Computed values

| Formula | Space group | Case | Theory | Remark | Result |
|---|---|---|---|---|---|
| (10-10) C14 Os2Zr surface | - | slab: large | RPBE | - | ΔE_O (RPBE) -2.28 eV |
| (301) Ni5Fe4 surface | I4/mmm | - | RPBE | - | ΔE_O (RPBE) -0.499 eV |
| (111) ordered Ta0.5Nb0.5WB2 surface | Pmm2 | - | RPBE | - | ΔE_O (RPBE) -1.096 eV |
| 1T-PdSe2 | P-3m1 | (0001) surface | RPBE | - | ΔE_O (RPBE) 2.288 eV; E_ads of OOH (RPBE) 4.81 eV; RPBE adsorption energy difference ΔE_O − ΔE_OOH -2.52 eV |
| (11-20) Mo6PrS8 surface | R-3 | - | RPBE | - | ΔE_O (RPBE) 0.25 eV; ΔE_C (RPBE) 3.31 eV; RPBE adsorption energy of C relative to that of O 3.06 eV |
| FeCo2B | Pnma | (110) surface | RPBE | - | ΔE_O (RPBE) -0.807 eV |
| (121) GaFe4 surface | I4/m | slab: large | RPBE | - | ΔE_O (RPBE) -0.692 eV |
| Y3Co | Pnma | (010) surface | RPBE | - | ΔE_O (RPBE) -3.28 eV; ΔE_C (RPBE) 1.31 eV; RPBE adsorption energy of C relative to that of O 4.585 eV |
| (114) Pt12TaY3 surface | P4/mmm | - | RPBE | - | ΔE_O (RPBE) -0.48 eV; ΔE_C (RPBE) 1.04 eV; RPBE adsorption energy of C relative to that of O 1.525 eV |
| (010) PdSr surface | Cmcm | - | RPBE | - | ΔE_O (RPBE) -0.30 eV; E_ads of OH (RPBE) -1.00 eV; RPBE adsorption energy difference ΔE_O − ΔE_OH 0.71 eV |
| (001) AlY2Ge surface | Amm2 | - | RPBE | - | ΔE_O (RPBE) -1.86 eV; E_ads of CO (RPBE) -1.13 eV; RPBE adsorption energy difference ΔE_O − ΔE_CO -0.73 eV |
| (112) AuPd6Fe surface | P4/mmm | - | RPBE | - | ΔE_O (RPBE) 0.83 eV; E_ads of CO (RPBE) -1.47 eV; RPBE adsorption energy difference ΔE_O − ΔE_CO 2.303 eV |
| (001) Ti11Se4 surface | C2/m | - | RPBE | - | ΔE_O (RPBE) -3.387 eV |
| (010) SnRb2As2 surface | Ibam | - | RPBE | relaxed again to a volume 13% larger than its try's | ΔE_O (RPBE) 0.51 eV; E_ads of CO (RPBE) -0.13 eV; RPBE adsorption energy difference ΔE_O − ΔE_CO 0.64 eV |
| (001) Al2BaSi2 surface | I4/mmm | - | RPBE | - | ΔE_O (RPBE) -0.985 eV |
| (010) GaCo5Mn6 surface | Cmmm | - | RPBE | - | ΔE_O (RPBE) -0.86 eV; ΔE_C (RPBE) 1.20 eV; RPBE adsorption energy of C relative to that of O 2.06 eV |
| (110) AlFe2Ge surface | Fm-3m | - | RPBE | - | ΔE_O (RPBE) -0.81 eV; ΔE_C (RPBE) 1.76 eV; RPBE adsorption energy of C relative to that of O 2.57 eV |
| (0001) Al3Ca2Si surface | R-3m | - | RPBE | - | ΔE_O (RPBE) -1.536 eV |
| (100) magnesium ferrite surface | Fd-3m | - | RPBE | - | ΔE_O (RPBE) 1.91 eV; ΔE_Cl (RPBE) -0.31 eV; RPBE adsorption energy of O relative to that of Cl 2.22 eV |
| (211) BeCoTa4 surface | P4/mcc | - | RPBE | - | ΔE_O (RPBE) -2.503 eV |
| (211) Ni4NpAs2 surface | P4_2/mnm | - | RPBE | - | ΔE_O (RPBE) -0.964 eV; E_ads of OOH (RPBE) 2.45 eV; RPBE adsorption energy difference ΔE_O − ΔE_OOH -3.41 eV |
| Fe2Co2Al | I4/mmm | (110) surface, slab: large | RPBE | - | ΔE_O (RPBE) -0.325 eV |
| CaPdSn | Pnma | (101) surface | RPBE | - | ΔE_O (RPBE) -0.71 eV; E_ads of CO (RPBE) -0.96 eV; RPBE adsorption energy difference ΔE_O − ΔE_CO 0.25 eV |
| ZnSiSb2 | I-42d | (100) surface | RPBE | - | ΔE_O (RPBE) -1.04 eV; E_ads of CO (RPBE) -0.42 eV; RPBE adsorption energy difference ΔE_O − ΔE_CO -0.62 eV |
| (001) Cd2GeAs4 surface | Pnma | - | RPBE | - | ΔE_O (RPBE) 1.14 eV; E_ads of CO (RPBE) -0.03 eV; RPBE adsorption energy difference ΔE_O − ΔE_CO 1.18 eV |
| PrZnAl | C2/m | (001) surface | RPBE | - | ΔE_O (RPBE) -1.45 eV; E_ads of CO (RPBE) -0.87 eV; RPBE adsorption energy difference ΔE_O − ΔE_CO -0.58 eV |
| Zr10Ga3Sb3 | P-62m | (0001) surface | RPBE | - | ΔE_O (RPBE) -3.35 eV; RPBE adsorption energy difference ΔE_O − ΔE_CO -0.76 eV |
| Zn4Rh3Ni | P4/mmm | - | RPBE | - | ΔE_O (RPBE) 0.73 eV |
| Heusler ScPd2Sn | Fm-3m | (110) surface | RPBE | - | ΔE_O (RPBE) -1.12 eV; E_ads of CO (RPBE) -1.00 eV; RPBE adsorption energy difference ΔE_O − ΔE_CO -0.115 eV |
| Pd5Ta | C2/m | slab: large | RPBE | −0.98 eV and −1.04 eV on other faces | ΔE_O (RPBE) -0.31 eV |
| (130) GaTi4N2 surface | Cmcm | - | RPBE | - | ΔE_O (RPBE) -2.39 eV |
| (101) CuAu-I-type platinum manganese surface | - | - | RPBE | - | ΔE_O (RPBE) 0.002 eV |